DFT results

Within r2SCAN+rVV10, amorphous Zr50Ti30Pb20 oxide (remark: a learned potential made the glass; this method failed its lab check; its conductivities tend to be low) is found to have a Allen-Feldman thermal conductivity (100 K) of 0.379 W/(m K), a Allen-Feldman thermal conductivity (150 K) of 0.547 W/(m K), a Allen-Feldman thermal conductivity (200 K) of 0.670 W/(m K), a Allen-Feldman thermal conductivity (250 K) of 0.757 W/(m K), a Allen-Feldman thermal conductivity (400 K) of 0.894 W/(m K) and a Allen-Feldman thermal conductivity (500 K) of 0.936 W/(m K).
Within r2SCAN+rVV10, Ga0.61Si0.24In0.08Zn0.07O1.585 glass (remark: a learned potential made the glass; this method failed its lab check; its conductivities tend to be low) is found to have a Allen-Feldman thermal conductivity (600 K) of 0.797 W/(m K).
Within r2SCAN+rVV10, amorphous Sn59Mg21Si20 oxide (remark: a learned potential made the glass; this method failed its lab check; its conductivities tend to be low) is found to have a Allen-Feldman thermal conductivity (600 K) of 0.880 W/(m K).
Within r2SCAN+rVV10, Ge22Sb42Se36 glass (remark: a learned potential made the glass; this method failed its lab check; its conductivities tend to be low) is found to have a Allen-Feldman thermal conductivity (100 K) of 0.150 W/(m K), a Allen-Feldman thermal conductivity (150 K) of 0.158 W/(m K), a Allen-Feldman thermal conductivity (200 K) of 0.160 W/(m K), a Allen-Feldman thermal conductivity (250 K) of 0.162 W/(m K), a Allen-Feldman thermal conductivity (400 K) of 0.163 W/(m K) and a Allen-Feldman thermal conductivity (500 K) of 0.164 W/(m K).
amorphous Si68Mg32 oxide was studied in r2SCAN+rVV10 (remark: a learned potential made the glass; this method failed its lab check; its conductivities tend to be low), where its Allen-Feldman thermal conductivity (600 K) equals 1.21 W/(m K).
Within r2SCAN+rVV10, Zn0.8Si0.2O1.2 glass (remark: a learned potential made the glass; this method failed its lab check; its conductivities tend to be low) is found to have a Allen-Feldman thermal conductivity (600 K) of 0.776 W/(m K).
As28Ge31Se41 glass was studied in r2SCAN+rVV10 (remark: a learned potential made the glass; this method failed its lab check; its conductivities tend to be low), where its Allen-Feldman thermal conductivity (100 K) equals 0.153 W/(m K), its Allen-Feldman thermal conductivity (150 K) equals 0.164 W/(m K), its Allen-Feldman thermal conductivity (200 K) equals 0.169 W/(m K), its Allen-Feldman thermal conductivity (250 K) equals 0.172 W/(m K), its Allen-Feldman thermal conductivity (400 K) equals 0.175 W/(m K) and its Allen-Feldman thermal conductivity (500 K) equals 0.175 W/(m K).
Within r2SCAN+rVV10, Ge28Se21Sn6Te45 glass (remark: a learned potential made the glass; this method failed its lab check; its conductivities tend to be low) is found to have a Allen-Feldman thermal conductivity (600 K) of 0.140 W/(m K).
Within r2SCAN+rVV10, Hf0.61Zr0.32Y0.07O1.965 glass (remark: a learned potential made the glass; this method failed its lab check; its conductivities tend to be low) is found to have a Allen-Feldman thermal conductivity (600 K) of 1.04 W/(m K).
Hf0.55Lu0.4Si0.05OxNy glass (N/(N+O) = 0.5) was studied in r2SCAN+rVV10 (remark: a learned potential made the glass; this method failed its lab check; its conductivities tend to be low), where its Allen-Feldman thermal conductivity (100 K) equals 0.390 W/(m K), its Allen-Feldman thermal conductivity (150 K) equals 0.509 W/(m K), its Allen-Feldman thermal conductivity (200 K) equals 0.601 W/(m K), its Allen-Feldman thermal conductivity (250 K) equals 0.669 W/(m K), its Allen-Feldman thermal conductivity (400 K) equals 0.780 W/(m K) and its Allen-Feldman thermal conductivity (500 K) equals 0.815 W/(m K).
Within r2SCAN+rVV10, Hf0.77La0.18Ba0.05O1.86 glass (remark: a learned potential made the glass; this method failed its lab check; its conductivities tend to be low) is found to have a Allen-Feldman thermal conductivity (100 K) of 0.388 W/(m K), a Allen-Feldman thermal conductivity (150 K) of 0.523 W/(m K), a Allen-Feldman thermal conductivity (200 K) of 0.623 W/(m K), a Allen-Feldman thermal conductivity (250 K) of 0.694 W/(m K), a Allen-Feldman thermal conductivity (400 K) of 0.806 W/(m K) and a Allen-Feldman thermal conductivity (500 K) of 0.840 W/(m K).
Ga0.7Si0.3O1.65 glass was studied in r2SCAN+rVV10 (remark: a learned potential made the glass; this method failed its lab check; its conductivities tend to be low), where its Allen-Feldman thermal conductivity (600 K) equals 0.813 W/(m K).
Si0.87Al0.13OxNy glass (N/(N+O) = 0.87) was studied in r2SCAN+rVV10 (remark: a learned potential made the glass; this method failed its lab check; its conductivities tend to be low), where its Allen-Feldman thermal conductivity (100 K) equals 0.502 W/(m K), its Allen-Feldman thermal conductivity (150 K) equals 0.827 W/(m K), its Allen-Feldman thermal conductivity (200 K) equals 1.08 W/(m K), its Allen-Feldman thermal conductivity (250 K) equals 1.28 W/(m K), its Allen-Feldman thermal conductivity (400 K) equals 1.62 W/(m K) and its Allen-Feldman thermal conductivity (500 K) equals 1.74 W/(m K).
Within r2SCAN+rVV10, Hf0.62Y0.38OxNy glass (N/(N+O) = 0.41) (remark: a learned potential made the glass; this method failed its lab check; its conductivities tend to be low) is found to have a Allen-Feldman thermal conductivity (100 K) of 0.399 W/(m K), a Allen-Feldman thermal conductivity (150 K) of 0.534 W/(m K), a Allen-Feldman thermal conductivity (200 K) of 0.633 W/(m K), a Allen-Feldman thermal conductivity (250 K) of 0.704 W/(m K), a Allen-Feldman thermal conductivity (400 K) of 0.818 W/(m K) and a Allen-Feldman thermal conductivity (500 K) of 0.853 W/(m K).
Within r2SCAN+rVV10, Al0.38Zr0.35Si0.27O1.81 glass (remark: a learned potential made the glass; this method failed its lab check; its conductivities tend to be low) is found to have a Allen-Feldman thermal conductivity (100 K) of 0.438 W/(m K), a Allen-Feldman thermal conductivity (150 K) of 0.630 W/(m K), a Allen-Feldman thermal conductivity (200 K) of 0.769 W/(m K), a Allen-Feldman thermal conductivity (250 K) of 0.871 W/(m K), a Allen-Feldman thermal conductivity (400 K) of 1.04 W/(m K) and a Allen-Feldman thermal conductivity (500 K) of 1.10 W/(m K).
Within r2SCAN+rVV10, Si0.39C0.61 glass (2.719 g/cc) (remark: a learned potential made the glass; this method failed its lab check; its conductivities tend to be low) is found to have a Allen-Feldman thermal conductivity (600 K) of 1.51 W/(m K).
Within r2SCAN+rVV10, Sn0.73W0.19In0.08O2.15 glass (remark: a learned potential made the glass; this method failed its lab check; its conductivities tend to be low) is found to have a Allen-Feldman thermal conductivity (100 K) of 0.361 W/(m K), a Allen-Feldman thermal conductivity (150 K) of 0.472 W/(m K), a Allen-Feldman thermal conductivity (200 K) of 0.548 W/(m K), a Allen-Feldman thermal conductivity (250 K) of 0.602 W/(m K), a Allen-Feldman thermal conductivity (400 K) of 0.688 W/(m K) and a Allen-Feldman thermal conductivity (500 K) of 0.715 W/(m K).
Within r2SCAN+rVV10, Hf0.79Ti0.21O2 glass (remark: a learned potential made the glass; this method failed its lab check; its conductivities tend to be low) is found to have a Allen-Feldman thermal conductivity (600 K) of 1.02 W/(m K).
amorphous Ta78Y22 oxide was studied in r2SCAN+rVV10 (remark: a learned potential made the glass; this method failed its lab check; its conductivities tend to be low), where its Allen-Feldman thermal conductivity (100 K) equals 0.400 W/(m K), its Allen-Feldman thermal conductivity (150 K) equals 0.542 W/(m K), its Allen-Feldman thermal conductivity (200 K) equals 0.645 W/(m K), its Allen-Feldman thermal conductivity (250 K) equals 0.719 W/(m K), its Allen-Feldman thermal conductivity (400 K) equals 0.842 W/(m K) and its Allen-Feldman thermal conductivity (500 K) equals 0.881 W/(m K).
Within r2SCAN+rVV10, In0.56Al0.24Zn0.2O1.4 glass (remark: a learned potential made the glass; this method failed its lab check; its conductivities tend to be low) is found to have a Allen-Feldman thermal conductivity (600 K) of 0.883 W/(m K).
amorphous Ge11Se66Te23 was studied in r2SCAN+rVV10 (remark: a learned potential made the glass; this method failed its lab check; its conductivities tend to be low), where its Allen-Feldman thermal conductivity (600 K) equals 0.128 W/(m K).
Within r2SCAN+rVV10, amorphous Si69La21Al10 oxide (remark: a learned potential made the glass; this method failed its lab check; its conductivities tend to be low) is found to have a Allen-Feldman thermal conductivity (600 K) of 0.881 W/(m K).
amorphous C56H33B11 at 2.242 g/cm³ was studied in r2SCAN+rVV10 (remark: a learned potential made the glass; the glass is under strong stress; this method failed its lab check; its conductivities tend to be low), where its Allen-Feldman thermal conductivity (600 K) equals 2.15 W/(m K).
La0.1818Si0.1818O0.6364 glass was studied in r2SCAN+rVV10 (remark: a learned potential made the glass; this method failed its lab check; its conductivities tend to be low), where its Allen-Feldman thermal conductivity (100 K) equals 0.354 W/(m K), its Allen-Feldman thermal conductivity (150 K) equals 0.458 W/(m K), its Allen-Feldman thermal conductivity (200 K) equals 0.530 W/(m K), its Allen-Feldman thermal conductivity (250 K) equals 0.580 W/(m K), its Allen-Feldman thermal conductivity (400 K) equals 0.665 W/(m K) and its Allen-Feldman thermal conductivity (500 K) equals 0.695 W/(m K).
Within r2SCAN+rVV10, As26Se34Te40 glass (remark: a learned potential made the glass; this method failed its lab check; its conductivities tend to be low) is found to have a Allen-Feldman thermal conductivity (600 K) of 0.136 W/(m K).
Within r2SCAN+rVV10, amorphous Ta60Hf40 oxide (remark: a learned potential made the glass; this method failed its lab check; its conductivities tend to be low) is found to have a Allen-Feldman thermal conductivity (100 K) of 0.375 W/(m K), a Allen-Feldman thermal conductivity (150 K) of 0.508 W/(m K), a Allen-Feldman thermal conductivity (200 K) of 0.609 W/(m K), a Allen-Feldman thermal conductivity (250 K) of 0.685 W/(m K), a Allen-Feldman thermal conductivity (400 K) of 0.814 W/(m K) and a Allen-Feldman thermal conductivity (500 K) of 0.857 W/(m K).
Within r2SCAN+rVV10, amorphous In67Zn33 oxide (remark: a learned potential made the glass; this method failed its lab check; its conductivities tend to be low) is found to have a Allen-Feldman thermal conductivity (600 K) of 0.861 W/(m K).
In0.52Sn0.28Zn0.2O1.54 glass was studied in r2SCAN+rVV10 (remark: a learned potential made the glass; this method failed its lab check; its conductivities tend to be low), where its Allen-Feldman thermal conductivity (600 K) equals 0.882 W/(m K).
Ta0.89Y0.11O2.39 glass was studied in r2SCAN+rVV10 (remark: a learned potential made the glass; this method failed its lab check; its conductivities tend to be low), where its Allen-Feldman thermal conductivity (600 K) equals 0.825 W/(m K).
amorphous Al78La12Sr10 oxide was studied in r2SCAN+rVV10 (remark: a learned potential made the glass; this method failed its lab check; its conductivities tend to be low), where its Allen-Feldman thermal conductivity (100 K) equals 0.446 W/(m K), its Allen-Feldman thermal conductivity (150 K) equals 0.667 W/(m K), its Allen-Feldman thermal conductivity (200 K) equals 0.831 W/(m K), its Allen-Feldman thermal conductivity (250 K) equals 0.951 W/(m K), its Allen-Feldman thermal conductivity (400 K) equals 1.15 W/(m K) and its Allen-Feldman thermal conductivity (500 K) equals 1.21 W/(m K).
Within r2SCAN+rVV10, Ga0.43Ge0.3Zn0.27O1.515 glass (remark: a learned potential made the glass; this method failed its lab check; its conductivities tend to be low) is found to have a Allen-Feldman thermal conductivity (100 K) of 0.454 W/(m K), a Allen-Feldman thermal conductivity (150 K) of 0.591 W/(m K), a Allen-Feldman thermal conductivity (200 K) of 0.679 W/(m K), a Allen-Feldman thermal conductivity (250 K) of 0.739 W/(m K), a Allen-Feldman thermal conductivity (400 K) of 0.833 W/(m K) and a Allen-Feldman thermal conductivity (500 K) of 0.863 W/(m K).
amorphous Si42Al40Zr18 oxide was studied in r2SCAN+rVV10 (remark: a learned potential made the glass; this method failed its lab check; its conductivities tend to be low), where its Allen-Feldman thermal conductivity (600 K) equals 1.07 W/(m K).